DFT results

## monoclinic MnIn$_2$Zr$_2$Se$_6$ (C2/m, #12)
r²SCAN+rVV10 results
net spin moment: 0.00 μB per atom

## Rb3Mg2PuCl9 (P-3m1)
r²SCAN+U results
net spin moment: 0.40 μB per atom